Calculated properties

* tetragonal V2Mn5Co2Ga3 (I4mm), (001) facet: DFT-r2SCAN specific surface energy 1.6 J/m2
* orthorhombic W4FeB4 (Immm): DFT-r2SCAN volume 11 Å^3/atom
* tetragonal CaAgTeF (P4/nmm): DFT-r2SCAN total magnetic moment per atom 0.0 μ_B/atom
* antiperovskite Ni3ZnN: DFT-r2SCAN width of the hyperbolic energy window 0.00 eV, chroma in the L*a*b* color space 11, CIE L* 68, a* (redness/greenness) 6, b* value 9, smallest eigenvalue of the plasma frequency tensor 3.73 eV
* tetragonal BeGeP2 (P-4m2): DFT-HSE06 theoretical minimum direct band gap 1.83 eV
* hexagonal WBe2 (P6_3/mmc), (20-21) facet: DFT-r2SCAN specific surface energy 3.5 J/m2
* monoclinic In3S2 (C2/m), temperature: 900, bands: hse06, doping: 19: Boltzmann transport with scattering in proportion to the density of states (r2SCAN's bands fitted to HSE06's, with spin-orbit coupling) thermopower at n = 10¹⁹ cm⁻³ and T = 900 K with a scattering rate proportional to the density of states -340 uV/K, p-type Seebeck coefficient S (10¹⁹ cm⁻³, 900 K, DOS-proportional scattering) 338 uV/K
* bcc Ta: Eliashberg theory (on r2SCAN's linear response, with PBEsol's spin-orbit correction) ξ_0 (clean limit, r2SCAN + any SOC correction) 46 nm, λ⟨ω²⟩ (r2SCAN, with any SOC correction) 187 meV², Allen–Dynes logarithmic average frequency 12.1 meV
* CuBe2BS4 (I-42m), temperature: 300: DFT-HSE06 κ_L,c (300 K, BTE, HSE06) 22.31 W/(m K)
* tetragonal Zn2SnS4 (I-4): DFT-r2SCAN density 4.00 g/cm^3, cohesive energy E_c 3.30 eV per atom
* rhombohedral NiCr2GeO6 (R3): r2SCAN+U largest local moment 2.42 Bohr magnetons, magnetic polarization J 0.00 T, energy advantage of parallel spin alignment over the best alternative arrangement -54 meV per magnetic atom
* cubic Li16Cu5Al11 (F-43m): r2SCAN, from the optical spectrum conduction-electron plasma energy 5.96 eV
* hexagonal Ba5Y3Zn3TaO15 (P6_3mc): DFT-r2SCAN theoretical energy band gap 4.1 eV
* SiO(SeO3) (P21/c): r2SCAN+rVV10 formation energy -1.8 eV per atom
* Al4ZrCN4 (R3m): DFT-r2SCAN density 3.97 g/cm^3, energy relative to competing phases 132 meV/atom, cohesive energy E_c 6.06 eV per atom
* orthorhombic IrPS (Pmn2_1): DFT-r2SCAN bulk elastic modulus 196 GPa